Simulation summary

## Cu2SiSe3 (Cc)
ensemble Monte Carlo (on r2SCAN's valleys corrected by HSE06) results
drop in electron drift velocity from its peak to its value at twice the peak field: 28 %
peak electron drift velocity: 1.52 10⁷ cm/s
field required for 90% of maximum electron velocity: 9.9 kV/cm
μe along the field (Monte Carlo): 1900 cm2/V·s
field Ep at the maximum of the electron velocity-field characteristic: 14 kV/cm
average carrier energy for electrons under a 100 kV/cm applied field: 0.421 eV